First-principles data

With r2SCAN meta-GGA, we obtain for (001) cleavage through a layer of interstitial B in MoSi2 (molybdenum disilicide) (I4/mmm) (C11b structure, 2.44 B per nm² or 1 per 4 primitive cells of the plane, charge-neutral cell, cleaved between atomic planes 1.33 Å apart, Si-terminated on both sides) a cohesive stress at a rigid separation of 0.25 Å of 25.2 GPa, a cohesive stress at a rigid separation of 0.45 Å of 31.7 GPa, a cohesive stress at a rigid separation of 0.53 Å of 32.2 GPa, a cohesive stress at a rigid separation of 0.65 Å of 31.5 GPa, a cohesive stress at a rigid separation of 0.9 Å of 26.7 GPa and a cohesive stress at a rigid separation of 1.4 Å of 13.7 GPa.

Calculations on cleavage on the (10-10) plane of Ni2Al3 (P-3m1) (D513 structure, cut between atomic planes 1.16 Å apart, with Al outermost on one side and Ni and Al on the other) with r2SCAN meta-GGA yield a cohesive stress at a rigid separation of 0.15 Å of 13.6 GPa, a cohesive stress at a rigid separation of 0.3 Å of 21.4 GPa, a cohesive stress at a rigid separation of 0.45 Å of 25.4 GPa, a cohesive stress at a rigid separation of 0.6 Å of 26.2 GPa, a cohesive stress at a rigid separation of 0.8 Å of 25.1 GPa and a cohesive stress at a rigid separation of 1.05 Å of 21.7 GPa.

Calculations on cleavage on the (0001) plane of Os (P63/mmc) (cut between atomic planes 2.16 Å apart) with r2SCAN meta-GGA yield a cohesive stress at a rigid separation of 1.4 Å of 22.9 GPa, a cohesive stress at a rigid separation of 1.9 Å of 11.0 GPa, a cohesive stress at a rigid separation of 2.6 Å of 3.45 GPa and a cohesive stress at a rigid separation of 3.6 Å of 0.73 GPa.